DFT results

- α-cristobalite SiO2(101) with 4.9 single silanols per nm², C atom (in C4H13MoN2; bonded to 3 H and N; 1.8 Å above the adsorbate-free surface's top heavy atom; one of 2 alike) of the adsorbed product of the step O-Mo(NMe2)3* → O-MoH(NMe2)2* + MeN=CH2 (earlier: Mo(NMe2)4 binds at O-H and loses NMe2 as HNMe2), coverage 0.61 per nm²: HSE06 ΔSCF on r²SCAN+rVV10 geometries (remark: its lab check passed, but had no case like this; not fully relaxed in its magnetic state; the product may have lower forms) core-level C 1s binding energy (from the vacuum level of the adsorbate-free surface, calibrated to one measured line) 290.84 eV